## Co(CH3CH(CH3)NCHCNCH(CH3)CH3) adsorbate on CoSi2(110) with mixed Co/Si termination
RPBE//rev-vdW-DF2 results
remark: the same calculation in rev-vdW-DF2 missed its lab check
E_form using solid Co and CH4, NH3 and H2 gases as references: 8.37 eV

## CHCCH adsorbed on Rh(100)
r2SCAN+rVV10//rev-vdW-DF2 results
remark: the same calculation in rev-vdW-DF2 missed its lab check
formation energy with CH4(g) and H2(g) as reference states: 3.04 eV

## Cl on O's site in amorphous In-Zn oxide (In:Zn = 1:3), at an O site originally bonded to In at 2.08 Å, In at 2.11 Å, Zn at 2.15 Å, In at 2.35 Å, Fermi level at the conduction band minimum, against ½Cl2 and ½O2
DFT-r2SCAN results
remark: a learned potential made the glass; not checked against measurements; one site in one model; includes a lasting rearrangement of the glass
formation energy in charge state +1: 0.87 eV

## OH adsorbed on Ir(211) precovered with 1.6 (Cp) per nm², 1.82 nm² cell
RPBE//rev-vdW-DF2 results
remark: the same calculation in rev-vdW-DF2 missed its lab check on clean surfaces
formation energy with H2O(g) and H2(g) as reference states: -0.18 eV